Calculated properties

crystal & symmetry & system & theory & remark & result \\
\hline
Si•(Si₂Ge) dangling bond near the SiO$_{2}$/Si$_{0.5}$Ge$_{0.5}$(001) interface with the Si$_{0.5}$Ge$_{0.5}$ held to the Si in-plane lattice & - & 0.8 Å into the Si0.5Ge0.5 from interface 2, total charge 0, reaction: Si-H + NH3 → Si-NH2 + H2 & r²SCAN+rVV10 & one path at one site in one model; may include a change elsewhere in the stack; not checked against measurements & initial-state energy relative to the isolated neutral passivated site and gas-phase NH$_{3}$ 0.45 eV; transition-state energy relative to the isolated neutral passivated site and gas-phase NH$_{3}$ 1.48 eV; energy of the reaction end point, taking the isolated charge-neutral passivated site plus NH$_{3}$(g) as zero 0.40 eV \\
c-Si & - & ($\mathrm{C_{i}}$ + $\mathrm{B_{Si}}$) complex, net spin moment: 0 μB for charge +1, 1 μB for charge 0 & HSE06 & one vibration describes it poorly; such barriers missed their lab check, and real ones can be far lower & classical barrier to hole trapping by the defect in charge state 0, from configuration-coordinate curves 0.00 eV \\
amorphous phase of In-Ga-Zn-O with 5:1:3 cation stoichiometry & - & O atom (bonded to 1 In, 2 Ga and 1 Zn; 3.72 Å from the defect) at interstitial H (charge +1; as a hydroxyl; nearest metals Zn at 2.4 Å, Zn at 2.5 Å, Zn at 2.5 Å, In at 2.6 Å and In at 2.7 Å) & HSE06 on r²SCAN geometries & such values missed their lab check; a learned potential made the glass; the structure isn't a minimum in HSE06; includes a lasting rearrangement of the glass; the sign means little, as η is near 1 & oxygen-17 quadrupolar coupling C_Q 1.25 MHz \\
hydroxyl-terminated α-Al$_{2}$O$_{3}$(0001) at a bridging OH coverage of 15.3 nm⁻² & - & O atom (in C4H10AlO4; bonded to 2 O) of the adsorbed product of the step O-AlMe(OiPr)* + O3 → O-Al(OiPr)(OOOMe)* (earlier: AlMe2(OiPr) monomer binds at O-H and loses Me as CH4), areal coverage of 0.73 per square nanometer & r²SCAN ΔSCF on r²SCAN+rVV10 geometries & not checked against measurements; the product may have lower forms & initial-state part of the O 1s shift (relative to O bonded to 2 O in gaseous O3) -6.21 eV \\
Ni substituting for Cu at the (211) twin boundary in θ-CuAl2 & - & 2.71 solute atoms per nm² & r²SCAN + Landauer transport & this method missed its lab check on pure metals' clean boundaries; may include another fault beside the boundary; may not be converged & segregation-induced change in GB specific resistance 0.029 fΩ m²; specific resistance 0.943 fΩ m²; R̄ 47.3 %; area-normalised Landauer conductance, G/A 0.5016 ×10¹⁵ S/m² \\
wurtzite-type Zn$_{0.67}$Mg$_{0.33}$O containing Zr at 4.17% of cation sites and charge-balancing cation vacancies at 4.17% of cation sites & - & stress-free, single Zn$_{28}$Mg$_{16}$Zr$_{2}$O$_{48}$ special quasirandom structure, collective polarization reversal through the hexagonal-BN-like intermediate & r²SCAN+rVV10 & - & transition-state cell volume normalised by the number of cation sites 22.82 Å^3; c/a ratio at the saddle point 1.338; theoretical band gap (at the transition state) 2.24 eV \\
GaEt3 adsorbed on aminated monoclinic HfO2(001), with 3.8 bridging NH2 and 3.8 bridging OH per nm² & - & molecular adsorption, coverage 0.95 nm⁻² & RPBE-D3//r²SCAN+rVV10 & not checked against measurements; the surface is metastable, as it has a lower form & adsorption energy, defined as E(adsorbate/surface) − E(surface) − E(free adsorbate) -1.06 eV \\
reaction of adsorbed MoOCl$_{3}$ with adsorbed H to give adsorbed MoOCl$_{2}$ and adsorbed HCl on Mo(110) pre-covered with 10.7 H atoms per nm² & - & surface cell area 1.12 nm² & harmonic transition-state theory on RPBE//rev-vdW-DF2 & it may split as it lands; the barrier may be too high, as the path starts above the reactants' lowest state; the path's real top is probably higher; only an estimate, as no saddle converged; may be too fast, as any rise to the separated fragments isn't counted & log10 of the forward rate constant in site⁻¹ s⁻¹ at 200 °C and unit coverages -1.7; log10 of the forward rate constant in site⁻¹ s⁻¹ at 300 °C and unit coverages 1.4; log10 of the forward rate constant in site⁻¹ s⁻¹ at 400 °C and unit coverages 3.6 \\
SiO$_{2}$(101) (α-cristobalite, 4.9 Cl/nm²) & - & etch step (*O)3SiCl + HCl(g) + H2O(g) → (*O)2SiCl2 + *OH + H2O(g) (HCl breaking the Si-O back bond, with H2O as the proton's relay), 1.63 nm² surface cell & RPBE//r²SCAN+rVV10 & not checked against measurements & energy change on co-adsorbing the two unreacted molecules (negative means bound) 0.01 eV; energy of the separated products relative to the separated reactants 1.99 eV; reaction energy from separated reactants to separated products at the most favorable site found 0.73 eV; ΔE$_{rxn}$ from isolated reactants to adsorbed products (before desorption) 2.03 eV \\
RhCl2 adsorbed on Al/Rh-terminated RhAl(110) precovered with 5.9 AlCl per nm² & - & 1.01 nm² cell & rev-vdW-DF2 & the layer rearranges into a higher form than its reference, and a lower one may exist; an adsorbed state may be short-lived & d(Rh_ads–Al_surf), shortest 2.35 angstrom; shortest bond from adsorbate Rh to surface Rh 2.80 angstrom; d(Cl_ads–Rh_surf), shortest 2.69 angstrom; adsorbate Rh–Cl bond length 2.32 angstrom \\
the aqueous cleavage of the Si-O bond of SiF3-OSi(OH)3 (a cluster model of SiO2) by acetic acid & - & 3 further explicit waters, etchant at 1 mol/L, associative path & PBE0-D3(BJ)/SMD//B3LYP-D4 & this method missed its lab check; the change with temperature is unreliable & log10 of the reaction rate per bond in 1/s from the Eyring equation at 80 °C with 1 M etchant 3.1 \\
zinc-blende ZnSe & F-43m & Mn on Zn's site & r²SCAN with HSE06 band edges & a further charge may be stable; this method missed its lab check & only thermodynamically stable charge state 0.00 e \\
MgAl$_{2}$O$_{4}$ spinel & #227 & $\mathrm{P_{Mg}}$, μ$_{i}$ = μ$_{i}$(pure element) for every species & rev-vdW-DF2 with HSE06 band edges & an unsure finite-size correction; not checked against measurements & defect formation enthalpy with the Fermi energy at midgap 4.68 eV; defect charge state q (E$_{F}$ at midgap) 3 e \\
the gas-phase dissociative electron attachment e⁻ + BCl2(iPr-amd) → BCl(iPr-amd) + Cl⁻ & - & iPr-amd: N,N'-diisopropylacetamidinato & r²SCAN-D4//ωB97X-D3(BJ) & not checked against measurements & thermodynamic threshold energy at 0 K 0.79 eV \\
pre-reaction complex of the gas-phase ligand exchange MoO$_{2}$Br$_{2}$ + Ga(CH$_{3}$)$_{3}$ → MoO$_{2}$(CH$_{3}$)Br + Ga(CH$_{3}$)$_{2}$Br & - & singlet state & PBE0-D3(BJ)//ωB97X-D3(BJ) & not checked against measurements & H − H(separated reactants) at 298 K -26.1 kJ mol⁻¹ \\
single-layer WS$_{2}$ & - & one impact of a neutral 5 eV H atom, 0° (normal) incidence, 0.49 Å from S at the surface top and 1.42 Å from W 1.6 Å below the top, 0 K, depth below the topmost host atom, negative for positions above it & r²SCAN molecular dynamics & one trajectory, not a mean & instantaneous slab kinetic energy (t = 75.2 fs) 0.05 eV \\